We ran HSE06 on the (010) surface of MoAs2 (space group C2/m) (4.9 Å film) and found that its density of states within about 0.2 eV of the Fermi energy is 0.414 states/eV per atom.
When the Cs-K-Au compound CsK2Au2 (space group Cmc21) is calculated with r2SCAN, the density of states within about 0.2 eV of the Fermi energy is 0.505 states/eV per atom.
When SrRhGe3 (space group I4mm) is calculated with MGGAC, the density of states within about 0.2 eV of the Fermi energy is 0.337 states/eV per atom.
We ran MGGAC on the (010) surface of Pd-Ag-Sn compound Pd3Ag2Sn (space group Cmmm) (12.3 Å film) and found that its density of states within about 0.2 eV of the Fermi energy is 0.256 states/eV per atom.
We ran TM on the (110) surface of Mg-Y-Ni compound Mg2YNi (space group Cmcm) (11.1 Å film) and found that its density of states within about 0.2 eV of the Fermi energy is 0.750 states/eV per atom.
We ran LDA on the (10-10) surface of Sc3Ga4Ge2 (space group P-62m) (17.8 Å film) and found that its density of states within about 0.2 eV of the Fermi energy is 0.559 states/eV per atom.
When a (110) thin film of Mg-Cu compound MgCu5 (about 10 Å thick ({311} on the underlying cubic axes), with Au for the outermost Cu) is calculated with PBEsol, the density of states within about 0.2 eV of the Fermi energy is 0.282 states/eV per atom.
When LaAu2GaSi (lanthanum gold gallium silicide) (space group P4/nmm) is calculated with r2SCAN, the density of states within about 0.2 eV of the Fermi energy is 0.348 states/eV per atom.
When the (110) surface of Ti-Pd compound Ti5Pd (space group P4/mmm) (8.2 Å film) is calculated with PBEsol, the density of states within about 0.2 eV of the Fermi energy is 1.265 states/eV per atom.
We ran HSE06 on the Ag-In-Sn compound Ag2In2Sn (space group P4/mbm) (remark: doubtful) and found that its density of states within about 0.2 eV of the Fermi energy is 0.370 states/eV per atom.
When the (100) surface of La-Pd-Ga compound LaPd2Ga2 (space group P4/nmm) (4.4 Å film) is calculated with OFR2 (remark: doubtful), the density of states within about 0.2 eV of the Fermi energy is 0.674 states/eV per atom.
We ran HISS on an ordered MnAs0.5Sb0.5(11-20) slab (space group P-6m2) (7.5 Å film) and found that its density of states within about 0.2 eV of the Fermi energy is 0.246 states/eV per atom, its spin polarization P close to the Fermi level is 99.14 % and its largest local magnetic moment (spin contribution) is 4.340 μB.
When a sheet of HfSTe (space group P21/m) (2 layers) is calculated with LDA, the density of states within about 0.2 eV of the Fermi energy is 0.120 states/eV per atom.
When the (101) surface of Sr-Ag compound Sr2Ag (space group I4/mcm) (7.9 Å film) is calculated with PBEsol, the density of states within about 0.2 eV of the Fermi energy is 0.723 states/eV per atom.
When the (110) surface of Ti-Nb-In compound Ti2NbIn (space group P4/mmm) (4.7 Å film) is calculated with MS1, the density of states within about 0.2 eV of the Fermi energy is 1.393 states/eV per atom.
When the (100) surface of Nb-W compound NbW4 (space group C2/m) (6.5 Å film) is calculated with HSE03, the density of states within about 0.2 eV of the Fermi energy is 0.858 states/eV per atom.
When the (110) surface of Fe4Rh5Zn (space group P4/mmm) (4.2 Å film) is calculated with r2SCAN, the density of states within about 0.2 eV of the Fermi energy is 0.552 states/eV per atom, the spin polarization P close to the Fermi level is -53.93 % and the largest local magnetic moment (spin contribution) is 3.481 μB.
We ran PBEsol on the Hf-Ru-Co compound Hf5Ru4Co (space group P4/mmm) and found that its density of states within about 0.2 eV of the Fermi energy is 0.412 states/eV per atom.
We ran PBEsol on a CuGe2As3(100) slab (space group Imm2) (5.9 Å film) and found that its density of states within about 0.2 eV of the Fermi energy is 0.411 states/eV per atom.
When the (010) surface of ZrInSb2 (space group Amm2) (5.9 Å film) is calculated with HSE06 (remark: doubtful), the density of states within about 0.2 eV of the Fermi energy is 0.437 states/eV per atom.
We ran PBEsol on the (010) surface of FeN2 (iron nitride) (space group Pnnm) (9.1 Å film) and found that its density of states within about 0.2 eV of the Fermi energy is 0.615 states/eV per atom, its spin polarization P close to the Fermi level is -4.45 % and its largest local magnetic moment (spin contribution) is 0.851 μB.
We ran HSE06 on YTaGe (yttrium tantalum germanide) (space group P4/nmm) and found that its density of states within about 0.2 eV of the Fermi energy is 0.839 states/eV per atom.
We ran r2SCAN+rVV10 on the (100) surface of Ti-Mo compound Ti4Mo (space group I4/m) (3.6 Å film) and found that its density of states within about 0.2 eV of the Fermi energy is 1.952 states/eV per atom.
When LaZrTe3 (lanthanum zirconium telluride) (space group C2/m) is calculated with HSE12s, the density of states within about 0.2 eV of the Fermi energy is 0.554 states/eV per atom.
We ran PBEsol on the (001) surface of La-Pb compound LaPb (space group I41/amd) (11.0 Å film) and found that its density of states within about 0.2 eV of the Fermi energy is 0.837 states/eV per atom.
When the (100) surface of Rh-Pt compound Rh3Pt (space group I4/mmm) (5.7 Å film) is calculated with PBEsol, the density of states within about 0.2 eV of the Fermi energy is 1.658 states/eV per atom.
When the (100) surface of Ta2VRu5 (space group Pbam) (5.3 Å film) is calculated with HSE06, the density of states within about 0.2 eV of the Fermi energy is 0.548 states/eV per atom.
We ran optB88-vdW on the (110) surface of Mg-Sc-Hf compound Mg3Sc4Hf (space group P4/mmm) (9.1 Å film) and found that its density of states within about 0.2 eV of the Fermi energy is 1.356 states/eV per atom.
When the (10-11) surface of GaSb (gallium antimonide) (space group R-3m) (11.1 Å film) is calculated with PBEsol+D3(BJ), the density of states within about 0.2 eV of the Fermi energy is 0.448 states/eV per atom.
We ran HSE06 on Ni3Ge2 (nickel germanide) (space group R-3m) and found that its density of states within about 0.2 eV of the Fermi energy is 0.412 states/eV per atom.
We ran PBEsol on the (001) surface of Ti2ZnO (titanium zinc oxide) (space group Cmcm) (6.2 Å film) and found that its density of states within about 0.2 eV of the Fermi energy is 0.849 states/eV per atom.
We ran rev-vdW-DF2 on the (10-11) surface of Mg-Au-In compound Mg4Au2In (space group R-3m) (7.9 Å film) (remark: doubtful) and found that its density of states within about 0.2 eV of the Fermi energy is 0.351 states/eV per atom.